Simulation summary

| Crystal | Space group | Theory | Result |
|---|---|---|---|
| La2CuAu4Al3 | P-4m2 | r2SCAN meta-GGA | L* (CIELAB colour) 80; CIE a* -1; yellowness (b*) 4; colour coordinate C* (CIELAB) 4 |
| Ca5Zn4 | P21/c | r2SCAN meta-GGA | Zn 3d orbital occupancy per atom 10; normalized first moment of the occupied Zn 3d projected density of states about EF -7.32 eV |
| NaTmGeO4 | Pnma | r2SCAN meta-GGA | O 2p orbital occupancy per atom 5.0; VBM-referenced center of mass of the occupied O 2p partial DOS -1.66 eV |
| RaSrCu2O4 | P4/mmm | r2SCAN meta-GGA | DOS at EF with SOC 0.06 per eV per atom |
| SrCaY2Te4 | P2/m | r2SCAN+rVV10 | DOS at EF with SOC 0.44 per eV per atom |
| NbRhSi | Pnma | r2SCAN meta-GGA | E_f -0.93 eV/atom |
| Cr2AlB6 | P6/mmm | r2SCAN meta-GGA | DOS(EF) 0.19 per eV per atom |
| Sr3Ru4Ge4 | I-43m | r2SCAN meta-GGA | real part of the dielectric constant at a wavelength of 633 nm 3.0; absorptive part ε2 of the complex permittivity for 633 nm light 12 |
| AgSO4·H2O | P-1 | r2SCAN meta-GGA | bulk modulus B0 34 GPa |
| C14H18N2Ni2O14 | P-1 | r2SCAN+U+rVV10 | C 2p orbital occupancy per atom 2.5; VBM-referenced center of mass of the occupied C 2p partial DOS -5.38 eV; O 2p orbital occupancy per atom 4.9; VBM-referenced center of mass of the occupied O 2p partial DOS -3.72 eV |
| Sr5TaN5 | Pbcm | r2SCAN meta-GGA | volume 19.1 Å³ per atom |
| cerium formate (Ce(HCO2)3) | R3m | r2SCAN+U | hull distance 121 meV/atom; mass per unit volume 3.36 g cm⁻³ |